Computed values

compound & symmetry & system & functional & remark & result \\
\hline
Rh₃CoRu₄ & P2/m & - & SevenNet-0 (machine-learned potential) & - & shear modulus (Hill average) 48.30 GPa; Young's modulus (Hill average) 136.5 GPa; highest zone-centre vibration of the computed cell 225.3 cm⁻¹; energy of mixing from Rh3Co5 and Rh3Ru5 in the P2/m structure 29.91 meV/atom; Poisson's ratio (Hill average) 0.413; longitudinal speed of sound in a polycrystal 5.273 km/s \\
KCr₃O₈ & P-1 & neutral Cr vacancy (VCr) (4-fold site), 36-atom supercell, referenced to the pure elements & DFT (PBEsol) & doubtful: it relaxed to a cell whose proportions differ from the given one's by over 8% & defect formation energy 7.51 eV \\
HZn₂BO₄ & P2₁ & Fe dopant on a Zn site (FeZn) (site 2 of 2), on 1 of 8 sublattice sites & PBEsol+DMFT & - & largest lasting moment of a d shell in the paramagnet 3.862 μB; largest instantaneous moment of a d shell 3.880 μB \\
La₃YNi₈ & Cm & neutral La vacancy (VLa) (next to 1 La, 12 Ni and 3 Y), supercell of 36 atoms & r2SCAN+SOC & - & density of states within about 0.4 eV of the Fermi level 0.681 states/eV per atom \\
CrV₂WN₄ & P-6m2 & neutral vanadium vacancy (Vac_V), 32-atom supercell, referenced to the pure elements & PET-OMat-S (machine-learned potential) & - & defect formation energy 2.73 eV \\
InSnBi(110) & F-43m & film thickness 12.9 Å & DFT (PBEsol) & - & surface energy 0.34 J/m² \\
MgTi₅(11-20) & P-6m2 & film thickness 4.4 Å & HISS & doubtful: it includes the strain energy of another functional's geometry & surface energy 1.85 J/m² \\
Ag₅Cu₄ & P-3m1 & neutral Ag vacancy (VAg) (site 3 of 3), supercell of 36 atoms & DFT (PBEsol) & - & density of states within about 0.4 eV of the Fermi level 0.290 states/eV per atom \\
Ga5Al2Sb7 & P1 & Pb substituting for Ga (site 1 of 3), 1 in 10 & DFT-LDA & doubtful: it includes the strain energy of another functional's geometry & substitution energy 1.13 eV \\
Sr3CoRuO6 & R-3c & - & SCAN+rVV10 & - & largest spin moment on one atom 2.596 μB \\
Hf₃NbC₂Si₂ & P3m1 & neutral Hf on the Nb site (HfNb), supercell of 32 atoms & r2SCAN meta-GGA & - & density of states within about 0.4 eV of the Fermi level 0.369 states/eV per atom \\
Pd8SnAs2 & P-1 & (100) surface, 13.4 Å film & r2SCAN meta-GGA & - & density of states within about 0.2 eV of the Fermi level 0.412 states/eV per atom \\
Ba₂YHfO₆ & Fm-3m & vanadium dopant on a Hf site, on 1 of 4 sublattice sites & r2SCAN meta-GGA & doubtful: the cells may be in different spin or electronic states, so their differences needn't come from the stated change & substitution energy 1.15 eV \\
ordered In₀.₅Ga₀.₅P₀.₅As₀.₅ & Pmm2 & - & DFT (PBEsol) & - & energy of formation -0.25 eV per atom \\
BaAuBiSe₃ & P2₁/m & - & vdW-DF-cx & doubtful: it includes the strain energy of another functional's geometry & energy of formation -0.90 eV per atom \\
Ti₈Al₂C₃N₃ & P3m1 & O dopant on a N site (ON) (site 2 of 3), x_O = 16.7% & HSE06 hybrid DFT & - & density of states within about 0.4 eV of the Fermi level 0.302 states/eV per atom \\
NbW3Mo2 & P4/mmm & Hf substituting for W (next to 8 W), 1 in 12 & r2SCAN meta-GGA & - & lattice constant a 3.189 Å; lattice constant c 9.598 Å; mean distance from the doped site to its 8 nearest neighbours 2.797 Å; change in volume per atom 1.024 % \\
Zn₂In₃(100) & P4/mbm & film thickness 14.4 Å & vdW-DF3-opt2 & doubtful: it includes the strain energy of another functional's geometry & surface energy 0.62 J/m² \\
Sc₃Pt₂Zn₉ & C2/m & neutral Pt vacancy (VPt), 28-atom supercell, referenced to the pure elements & r2SCAN+SOC & doubtful: it includes the strain energy of another functional's geometry & defect formation energy 2.81 eV \\
magnesium metasilicate ilmenite & - & Ru dopant on a Mg site (RuMg), on 1 of 14 sublattice sites & AM05 & doubtful: it includes the strain energy of another functional's geometry & substitution energy 6.27 eV \\
Ba2Au5Ag5 & Pmmm & - & HSE06 hybrid DFT & - & density of states within about 0.4 eV of the Fermi level 0.350 states/eV per atom \\
Mg3Zn3S5Se & Cm & (010) surface, 17.7 Å film & MS2 & doubtful: it includes the strain energy of another functional's geometry & surface energy 0.58 J/m² \\
ordered Ca₂Si₀.₅Ge₀.₅O₄ & Cmmm & - & revTPSS & doubtful: it includes the strain energy of another functional's geometry & energy of mixing from Ca2SiO4 and Ca2GeO4 in the I4/mmm structure 0.629 meV/atom \\
ordered Hf₀.₆Ti₀.₄N(110) & I4/mmm & film thickness 8.8 Å & HISS & doubtful & density of states within about 0.2 eV of the Fermi level 0.299 states/eV per atom \\
Ag3Zn3Ga2 & C2/m & (010) surface, 8.5 Å film & r2SCAN+SOC & doubtful: it includes the strain energy of another functional's geometry & surface energy 0.87 J/m² \\
Zr₂Ag₃(110) & I4/mmm & film thickness 7.1 Å & DFT-LDA & - & work function 4.31 eV \\
BaAu₂In & R-3m & - & r2SCAN meta-GGA & - & density of states within about 0.4 eV of the Fermi level 0.516 states/eV per atom \\
URhGa₅ & P4/mmm & - & r2SCAN meta-GGA & - & density of states within about 0.4 eV of the Fermi level 0.707 states/eV per atom \\
Fe₃Co₃Ga₂ & Pmmm & Pt dopant on a Fe site (PtFe) (next to 4 Fe and 4 Ga), x_Pt = 16.7% & HSE06 hybrid DFT & - & density of states within about 0.4 eV of the Fermi level 0.213 states/eV per atom; spin polarisation near the Fermi level 19.56 %; net spin moment of the cell 24.46 μB; largest spin moment on one atom 3.310 μB \\
Ti5Rh4Pd & P4/mmm & - & r2SCAN meta-GGA & - & energy of formation -0.74 eV per atom \\
Ti₂InN & - & thin film exposing the (11-20) face, ≈9-Å-thick layer, indices in the ordered crystal's lattice basis & HSE06 hybrid DFT & - & work function 3.59 eV \\
InSbSTe₂ & P1 & neutral Te vacancy (VTe) (site 2 of 4), 30-atom supercell, referenced to the pure elements & DFT-LDA & doubtful: it includes the strain energy of another functional's geometry & defect formation energy 1.19 eV \\